Q: What does LDA+U give for V₄Ni₅ZnO₁₆ (C2/m, No. 12) (remark: doubtful: it includes the strain energy of another functional's geometry)?
A: The alloy formation enthalpy from the Cmce parent compounds Zn₃V₂O₈ and Ni₃V₂O₈ is 0.867 meV atom⁻¹.